First-principles data

Q: What does r²SCAN+rVV10 give for a freestanding HfO2 membrane with (111) faces and 8 cation layers, derived from the monoclinic P21/c polymorph (adsorbate-free) (remark: not checked against measurements; the k-mesh can miss a band edge)?
A: The electron affinity (from the bulk band edge, mean of both faces) is 2.84 eV.

Q: What does HSE06 on r²SCAN geometries give for an In atom (bonded to 5 O; 2.84 Å from the defect) at an O vacancy (charge 0; the missing O was bonded to 3 In; nearest metals In at 1.7 Å, In at 1.8 Å, In at 2.8 Å, In at 3.3 Å and In at 3.7 Å) in amorphous In-Zn oxide (In:Zn = 2:1) (remark: such values missed their lab check, which had only other elements; a learned potential made the glass)?
A: The quadrupole coupling C_Q of ¹¹⁵In is 347 MHz.

Task: estimate the HSE06 hybrid DFT result for Al at a substitutional site in diamond (C) (lowest-energy configuration for each charge state).
Answer: relaxation volume (charge -1, Fermi level at the valence band top) 10.1 Å³, relaxation volume (charge -1, Fermi level at the conduction band bottom) 9.3 Å³, slope of the formation energy with tensile biaxial strain in the (001) plane (charge -1, Fermi level at the valence band top) -523 meV/% and slope of the formation energy with tensile strain under uniaxial stress along [110] (charge -1, Fermi level at the valence band top) -259 meV/%

Task: estimate the B2GP-PLYP-D3(BJ)//ωB97X-D3(BJ) result for gaseous In(NMe2)3 (name: tris(dimethylamido)indium) (remark: not checked against measurements).
Answer: vertical ionization energy 7.48 eV, adiabatic ionization energy 6.99 eV, adiabatic electron affinity 0.82 eV and anion vertical detachment energy 1.43 eV

Task: estimate the r²SCAN+rVV10 with HSE06 band edges result for interstitial C in 2H-MoS2 (#194) (under the most favourable growth conditions for the dopant, Δμ_C = 0 eV relative to the elemental phase) (remark: a lower state may be missing; not checked against measurements).
Answer: formation energy with Fermi level at valence band top (charge +2) 4.41 eV, formation energy with Fermi level at valence band top (charge 0) 3.73 eV, formation energy with Fermi level at valence band top (charge -1) 4.43 eV, formation energy with Fermi level at valence band top (charge -2) 5.53 eV and formation energy with Fermi level in mid gap 3.69 eV

Task: estimate the HSE06 at r²SCAN's lattice result for a N–Si defect pair (N_O–Si_In) in bixbyite In2O3 (charge 0, C1 symmetry, local vibrational mode: the 3rd highest of 7 found about its light atoms) (remark: its lab check passed, but had no case like this; the structure may be metastable in r2SCAN).
Answer: harmonic wavenumber 720 cm-1

Q: What does LAK on r²SCAN geometries give for an In atom (bonded to 6 O at 2.10 to 2.31 Å) in amorphous mixed oxide of indium, gallium and zinc in the atomic proportions 5:1:3 (undefected host, quenched structure no. 2) (remark: such values missed their lab check, which had only other elements; a learned potential made the glass)?
A: The quadrupole coupling C_Q of ¹¹⁵In is -98 MHz.

Q: What does r2SCAN meta-GGA give for Ga-site Sr in α-GaN (lowest-energy configuration for each charge state) (remark: one charge would lose its carrier to a band; not checked against measurements)?
A: The transition level above valence band (+1/0) is -0.03 eV, the pressure coefficient of the transition level's height above the valence band (+1/0) is -3 meV/GPa and the pressure coefficient of the transition level's depth below the conduction band (+1/0) is 39 meV/GPa.